DFT results

With r²SCAN+rVV10, we obtain for LaIrO4 in P21/c an E_form of -2.08 eV atom⁻¹.

In the lab, undoped SiSe2 (phase not stated) shows a band gap of 2.4 eV. With DD-r²SCANH, we obtain for a tellurium-for-selenium substitution (site 3 of 4) in SiSe2 in P21/c, #14 (1 out of 32) a computed maximum gap around the Fermi energy of 3.511 eV and a computed E_gap (HOMO-LUMO) of 3.511 eV.